According to r²SCAN, CuZnPdO4 (space group Imma) has a square root of the a-axis mean-square displacement of Pd at 298 K of 0.059 angstrom, a Pd rms displacement from equilibrium along b, ⟨u_b²⟩^(1/2), at 298 K of 0.052 angstrom, a u_rms of Pd along c at 298 K of 0.059 angstrom, a square root of the a-axis mean-square displacement of O at 298 K of 0.076 angstrom, an O rms displacement from equilibrium along b, ⟨u_b²⟩^(1/2), at 298 K of 0.071 angstrom and a u_rms of O along c at 298 K of 0.080 angstrom.

At the r²SCAN level, Hf2ZrC2 (space group R-3m) shows a u_rms of Hf along c at 298 K of 0.055 angstrom, an rms thermal displacement of Hf atoms normal to the c axis at 298 K of 0.061 angstrom, a u_rms of Zr along c at 298 K of 0.053 angstrom, an rms thermal displacement of Zr atoms normal to the c axis at 298 K of 0.057 angstrom, a u_rms of C along c at 298 K of 0.067 angstrom and an rms thermal displacement of C atoms normal to the c axis at 298 K of 0.067 angstrom.